r²SCAN-D4/SMD//B3LYP-D4 gives the aqueous cleavage of the Si-N bond of Si(OSiH3)3-NHSiH3 (a cluster model of silicon oxynitride) by HF with HCl (3 further explicit waters, etchant at 1 mol/L, its parts already together, associative path) (remark: this method missed its lab check; ωB97M-V's Si-N barriers are far below those from measured etch rates) a Gibbs free energy of activation ΔG‡ at 25 °C for the greatest climb from the reactants or any previously reached minimum of 39.4 kJ/mol and a log10 of the per-bond transition state theory rate in s⁻¹ at 25 °C with 1 M preformed etchant complex of 5.9.
HISS predicts that an O interstitial (O_i) in A-La2O3 (net magnetization 0 μB (q = 0), 1 μB (q = -1), metastable geometry for q = 0) (remark: a lower electronic state was found; one charge is never the lowest (negative U); one vibration describes it poorly; the host also self-traps holes; from an extrapolated curve; such barriers missed their lab check, and real ones can be far lower) has a hole capture barrier from Marcus theory (initial charge state -1) of 0.13 eV.